Within a mean-field microkinetic model on optB88-vdW//rev-vdW-DF2 (worse than guessing on published processes), the thermal ALD cycle RuCl₄ / purge / CH₃CH(CH₃)OH / purge for Ru on Ru(0001) (doses: 10 Pa for 2 s then 100 Pa for 10 s, with 5 s purges) (remark: this model missed its lab check; no growth of Ru; that may be false, as this functional puts deposition too far uphill) is found to have a net number of Ru atoms deposited per unit area per cycle at 100 °C of 0.00 atoms/nm² and a net number of Ru atoms deposited per unit area per cycle at 200 °C of 0.091 atoms/nm².